- parallel MoSi₂N₄ bilayer halfway between AbBcBbA BcCaCcB and AbBcBbA CaAbAaC stacking, at 2 GPa vertical pressure, sites listed from the bottom up, capitals for anions: rev-vdW-DF2 (remark: not checked against measurements) energy (enthalpy) relative to AbBcBbA BcCaCcB stacking 18.45 meV per unit cell, interlayer distance between facing atomic planes 2.903 Å